We ran r²SCAN+rVV10 on TaNbPdS6 (Cm) and found that its atomic volume is 19.5 Å³/atom.
When U2Mn3Si (P63/mmc) is calculated with GGA-PBEsol (remark: doubtful), the atomic volume is 14.2 Å³/atom.
We ran r²SCAN on ordered CdS0.5Se0.5 (R-3m) and found that its cell length a is 3.943 Å, its cell length c is 19.32 Å, its density ρ is 6.433 g/cm³, its average nearest-neighbor distance is 2.772 Å, its minimum first-shell coordination distance d_min of Se is 2.822 Å and its maximum first-shell bond length around selenium is 2.822 Å.
When Na2YSbTe4 (P2/m) is calculated with DFT-LDA (remark: doubtful), the me* is 0.17 m₀.
When ordered Y2Si2.5Ge0.5 (C2/m) (-1% [001] uniaxial strain) is calculated with r²SCAN, the density of electronic states g(E) within roughly 0.2 eV on either side of the Fermi level is 0.247 states/eV per atom, the E_strain is 0.658 meV atom⁻¹ and the uniaxial stress (tension positive) is -1.270 GPa.
We ran rMS-RPBEl on MnIr2Al3 (P4/mmm) and found that its net magnetic moment μ is 0.27 μB/atom.
When Ti3Nb3Pd2 (R32) is calculated with MS0, the atomic volume is 16.5 Å³/atom.
We ran GGA-PBEsol on ThMn2Si2 (I4/mmm) (spin spiral, turn angle 120°) and found that its density of electronic states g(E) within roughly 0.4 eV on either side of the Fermi level is 0.654 states/eV per atom, its largest atomic spin magnetic moment is 1.628 Bohr magnetons and its energy relative to the solution from a ferromagnetic initial guess is -17.84 meV per Mn atom. In experiments on ThMn2Si2 (tetragonal, I4/mmm), the ordered moment is 1.75 μB (for Mn).
We ran PET-OMat-S (machine-learned potential) on CaNi4In2Sn (R-3m) and found that its atomic volume is 17.6 Å³/atom.
We ran LAK on V2Cr3 (I4/mmm) (biaxially strained by -3% in the (001) plane) and found that its density of electronic states g(E) within roughly 0.2 eV on either side of the Fermi level is 0.631 states/eV per atom.
We ran PBEsol+D3 on C8H12P4 (P-1) (remark: doubtful) and found that its hole effective mass mh* harmonically averaged over directions is 1.424 m₀.
When HgGa2S2Se2 (P1) is calculated with r²SCAN, the E_form is -0.64 eV/atom.
When CdGeI4 (C2/m) is calculated with HSE, the theoretical energy gap is 2.69 eV.
We ran r²SCAN on MoFeIrPb (R3m) (remark: doubtful) and found that its atomic volume is 16.2 Å³/atom.
We ran GGA-PBEsol on HfZrW2C4 (P2/m) and found that its density of electronic states g(E) within roughly 0.2 eV on either side of the Fermi level is 0.276 states/eV per atom, its Hill shear modulus is 218.0 GPa, its Hill Young's modulus EH is 532.0 GPa, its Hill-averaged Poisson ratio is 0.220, its aggregate compressional wave velocity VP is 6.905 km/s and its shear sound speed (polycrystalline) is 4.137 km/s.
When Nb3PbC (Cmcm) is calculated with PET-MAD-S 1.6 (machine-learned potential) (remark: without LO-TO splitting), the top zone-centre optical mode is 938 1/cm.
When C15H10O2 (P-1) (pressure: 3 GPa) is calculated with r²SCAN+D3(BJ), the theoretical minimum direct band gap is 1.660 eV.
When γ-MnS (P63mc) (pressure: 3 GPa) is calculated with WC (remark: not the ground state; doubtful: differences from other cells or methods may come from unequal k-meshes, smearings or other settings), the net magnetic moment μ is 2.29 μB/atom.
We ran r²SCAN on NaScPb2O6 (R3) and found that its theoretical minimum direct band gap is 1.409 eV.
When Fe3PtPdNi7 (Pmmm) is calculated with SevenNet-l3i5 (machine-learned potential), the lowest zone-center optical phonon frequency (negative if imaginary) is 72.49 1/cm.
When CaCu2GeSe4 (I-4) is calculated with HSE, the E_form is -0.72 eV/atom.
When Ni3Li3Ga2 (Pmmm) is calculated with r²SCAN, the theoretical energy gap is 0.00 eV.
When RuPt6Ni (P4/mmm) is calculated with MS0 (remark: doubtful: it includes the strain energy of another functional's geometry), the E_form is -0.07 eV/atom.
We ran DFT-LDA on MgCdZn2O4 (R3m) (+3% biaxial (11-20) strain at constant perpendicular cell length) and found that its hole effective mass mh* harmonically averaged over directions is 0.467 m₀, its E_strain is 20.89 meV atom⁻¹ and its mean biaxial stress (tension positive) is 8.503 GPa.
We ran AM05 on B2 TiIr and found that its reflectance R at λ = 589 nm is 45.70 %, its RI at 589 nm is 3.865, its imaginary part of the refractive index at 589 nm is 2.192, its RI at 193 nm is 1.123 and its imaginary part of the refractive index at 193 nm is 2.586.
We ran r²SCAN on Cd2HgSe3 (P3m1) and found that its atomic volume is 29.2 Å³/atom.
When K2PdCd2Cl8 (C2/m) is calculated with r²SCAN, the E_form is -1.47 eV/atom.
We ran PET-OMat-S (machine-learned potential) on TiFeNiZn (F-43m) and found that its E_form is -0.27 eV/atom.
When La2Cr2CSi2 (I4/mmm) (pressure: 2 GPa) is calculated with r²SCAN, the density of electronic states g(E) within roughly 0.2 eV on either side of the Fermi level is 0.693 states/eV per atom.
We ran r²SCAN+D3(BJ)-ATM on C18H10Cl2 (P-1) (at 1 GPa) (remark: doubtful) and found that its me* is 4.35 m₀.
We ran HSE on LaYNi4Ga2 (P-6m2) (+3.6% biaxial strain in the (0001) plane) and found that its density of electronic states g(E) within roughly 0.2 eV on either side of the Fermi level is 0.473 states/eV per atom, its E_strain is 28.08 meV atom⁻¹ and its mean biaxial stress (tension positive) is 6.876 GPa.
When Fe4ZnGaN2 (P-6m2) is calculated with GGA-PBEsol (remark: doubtful: it relaxed to a cell whose proportions differ from the given one's by over 8%), the net magnetic moment μ is 0.32 μB/atom.